DFT results

* α-cristobalite SiO₂(101) with single silanols (one OH per surface Si) at 4.9 per nm², reaction OH* + CF3COOH → O2CCF3* + H2O (surface group's replacement), 1.63 nm² cell: r2SCAN+rVV10 (remark: not checked against measurements; a higher saddle may lie on the way; the saddle covers only a later part of the step; the saddle covers only part of the step) reverse barrier height with respect to the products in their adsorbed state 0.64 eV
* Si0.5Ge0.5(100)-(2×1), with one Cl on each dimer atom, etch step (*Si)SiCl3 → *SiCl + SiCl2(g) (SiCl2 leaving; once the site has reacted with 2 Cl2), at the Si that starts bonded to Cl at 2.05, Cl at 2.05, Cl at 2.06 and Si at 2.46 Å, whose 2.06 Å bond breaks, whose 2.46 Å bond breaks, 1.22 nm² cell: HSE06-D3(BJ)//r2SCAN+rVV10 (remark: r2SCAN+rVV10 missed its lab check on barriers; includes the strain of a crowded layer; may include the relief of strain in an etched pit; one random arrangement of the alloy) energy barrier for the back reaction from the adsorbed product complex 0.12 eV
* uncovered amorphous HfO₂ surface, etch step *HfBr3 + HBr(g) → *HfBr3-Br + H (on 1 O), where Br is shared with Hf and Hf (HBr splitting its H-Br bond; once the site has reacted with 3 HBr), 1.19 nm² cell: rev-vdW-DF2//r2SCAN+rVV10 (remark: not checked against measurements; a higher saddle may lie on the way; a lower path may exist; a surface atom is also pulled from its site; one patch of a glass that a learned potential made; other bonds change too; the product isn't quite the equation's; the saddle covers only a later part of the step; the saddle covers only part of the step; the saddle may be that of another motion) energy barrier for the back reaction 0.71 eV
* interfacial Ge dangling bond (Si₂Ge back-bonds) at SiO₂ on unstrained Si₀.₅Ge₀.₅(001), 0.5 Å into the Si0.5Ge0.5 from interface 2, total charge +1, reaction: Ge-H → bare Ge + H in a nearby bond: HSE06 (remark: one path at one site in one model; the products have a lower arrangement; this method missed its lab check) barrier height for the reverse reaction 0.56 eV